MACE-MPA-0 (machine-learned potential) predicts that GaAlLa2O6 in No. 148 has a ΔHf of -3.1 eV per atom.